DFT results

formula, space group, case, theory, remark, electron affinity (EA) [eV], experimental value
Hf3ZrTiSe10, -, sheet, r2SCAN, -, 5.34, -
RbCuCl3 (rubidium copper trichloride), "I4/mmm, #139", "(100)-oriented surface, film thickness 13.6 Å", r2SCAN, -, 6.21, -
Cs2CaClI3(010), "Immm, #71", film thickness 12.1 Å, HSE06, -, 1.44, -
CsNaCd2Sb2(11-20), "P-3m1, #164", film thickness 12.1 Å, r2SCAN+D3(BJ)-ATM, -, 2.96, -
melilite-type Be2Y2SiO7(100), -, film thickness 10.9 Å, HSE06, -, 1.25, -
Rb2Pd3S4(010), "Fddd, #70", film thickness 5.4 Å, LDA, -, 3.59, -
V2O5 (vanadium pentoxide), "C2/m, #12", "sheet, 2-layer", r2SCAN, -, 6.77, V2O5 (Pmmn): electron affinity = 6.46 eV
Rb2NaP(10-10), "P6_3/mmc, #194", film thickness 13.7 Å, BLYP, -, 1.15, -
Ca2HfO4(100), "Pbam, #55", film thickness 11.4 Å, vdW-DF-C09, -, 2.94, -
AuGaS2(010), "Cc, #9", film thickness 16.8 Å, LDA, -, 4.49, -
trirutile Ta2VO6(100), -, film thickness 9.5 Å, r2SCAN+rVV10, not the ground state, 4.79, -
HgAlSCl(11-20), "P3m1, #156", film thickness 5.4 Å, r2SCAN, -, 3.81, -
InAl3As4(11-20), "P3m1, #156", film thickness 6.1 Å, LDA, -, 4.50, -
PtTe, -, "(101) film, about 14 Å thick, with S for the outermost Te", r2SCAN, -, 5.27, -
LiTlCl4, "C2/m, #12", "sheet, 1L", HSE06+D3, -, 5.28, -
CsRbOsO4(100), "I-4, #82", film thickness 13.2 Å, HSE06, -, 2.49, -
SnAt2, -, sheet, r2SCAN+rVV10, -, 3.74, -
Pb4SnS4Te, R3m, "(11-20) surface, 8.5 Å film", WC, "doubtful: the cells may differ in a second way, such as a distortion that only some of them made, so their differences needn't come from the stated change", 3.33, -
Ba4PI5, C2/m, "(100) surface, 10.1 Å film", r2SCAN+rVV10, -, 2.75, -
In2PSb, Cm, "(010) surface, 6.6 Å film", LDA, -, 4.58, -
Mg2Zn3SSe4, Cm, "(010) surface, 8.1 Å film", HSEsol, -, 3.39, -
TiS2I2, C2/m, "sheet, 3 layers", r2SCAN+SOC, -, 5.07, -
GaS (gallium(II) sulfide), "Pnnm, #58", "(001)-oriented surface, film thickness 10.9 Å", mTASK, -, 3.26, -
Cu2InAlTe4(100), "I-4, #82", film thickness 9.1 Å, r2SCAN, -, 3.83, -